compound, symmetry, method, remark, energy per atom referenced to the C2/m-ordered phase with 71% unlike pairs [meV/atom]
CsRbPdSe2, Imm2, r²SCAN+SOC, doubtful: it includes the strain energy of another functional's geometry, 0.886